compound  space group  functional  result
cubic NiCoSi  F-43m  r²SCAN  D(E_F) 1.420 states/eV per atom; mean carrier speed at the Fermi energy 2.348 10⁵ m/s; spin polarisation near the Fermi level -69.51 %; largest on-site spin moment 1.657 μ_B
monoclinic Nb4SbAsN2  Pc  GGA-PBEsol  ΔE_f -0.66 eV per atom